At the rev-vdW-DF2 level, SiH$_4$ on the Si-terminated PtSi(011) surface (axes b < a < c) with a precoverage of 10.1 F per nm² (slab area 1.58 × 10⁻¹⁴ cm² per cell) (remark: the surface itself rearranges; the layer rearranges into a lower form than its reference; an adsorbed state may be short-lived; it may split as it lands; the layer has a lower arrangement that the search missed; may include a further rebuilding of the surface) shows a Si-H bond length within the adsorbate of 1.49 Å.

At the r2SCAN+rVV10 level, an unsupported (010) nanosheet comprising 2 cationic layers of orthorhombic Pca21-Hf$_{0.5}$Zr$_{0.5}$O$_2$ (P ∥ c, alternating Hf/Zr planes, 2 H$_2$O(ads)/27 Å² on each face) (remark: not checked against measurements; the bare film is only metastable; sensitive to the arrangement of H) shows a change in ionisation energy from the bare film (from the bulk band edge, mean of both faces) of -0.26 eV.